{"compound": "Li2V3SbO8", "space_group": "R-3m", "method": "r2SCAN+U shifted to the HSE06 gap", "n⊥c (λ = 589 nm)": 2.21, "refractive index along the c axis at 589 nm": 2.03}
{"compound": "Si2BP", "space_group": "I-42d", "method": "r2SCAN shifted to the HSE06 gap", "n⊥c (λ = 589 nm)": 3.41, "refractive index along the c axis at 589 nm": 3.32}
{"compound": "Ag4HfSe4", "space_group": "I-42m", "method": "r2SCAN+rVV10 shifted to the HSE06 gap", "n⊥c (λ = 589 nm)": 2.83, "refractive index along the c axis at 589 nm": 2.80}
{"compound": "FeIn2Cl8", "space_group": "C2/m", "method": "r2SCAN+U+rVV10 shifted to the HSE06 gap", "refractive index along the b axis at 589 nm": 1.76, "refractive index at 589 nm for light polarized at 35° to a": 1.81, "principal index of refraction at λ = 589 nm with vibration direction 37° from c": 1.86}
{"compound": "AcAl3(BO3)4", "space_group": "R32", "method": "r2SCAN shifted to the HSE06 gap", "n⊥c (λ = 589 nm)": 1.77, "refractive index along the c axis at 589 nm": 1.71}
{"compound": "Rb2BaThSe4", "space_group": "P2/m", "method": "r2SCAN+rVV10 shifted to the HSE06 gap", "principal index of refraction at λ = 589 nm with vibration direction 35° from c": 2.22, "refractive index along the b axis at 589 nm": 2.36, "refractive index at 589 nm for light polarized at 17° to a": 2.38}
{"compound": "beta-ZrI2", "method": "r2SCAN+rVV10 shifted to the HSE06 gap", "refractive index na at 589 nm": 2.68, "refractive index along the b axis at 589 nm": 3.59, "refractive index along the c axis at 589 nm": 2.81}
{"compound": "C14H28CoNa2O20", "space_group": "P-1", "method": "r2SCAN+U+rVV10 shifted to the HSE06 gap", "refractive index at 589 nm for light polarized at 46° to a": 1.56, "n (λ = 589 nm, E at 36° to b)": 1.80, "principal index of refraction at λ = 589 nm with vibration direction 37° from c": 1.82}